* 1T-SnSSe, two-dimensional structure, 1 ML: DFT (LDA) (remark: doubtful) ionisation energy 6.4 eV